DFT results

a free-standing (111) film of 6 cation layers cut from polar orthorhombic (Pca21) Hf0.5Zr0.5O2, polar axis c, Hf and Zr in alternate planes, 1×2 cell, with 2 × (OH⁻ added on the positive face and H⁺ added on the negative face), doped with 1 Si for Hf per 91 Å² cell, dopants in the middle layers / r²SCAN+rVV10 (remark: not checked against measurements; sensitive to the arrangement of H; its sign can depend on which middle layer the dopants took) / vacuum-level offset of the doped film minus that of the undoped film (positively polarized surface relative to negatively polarized surface) 0.00 eV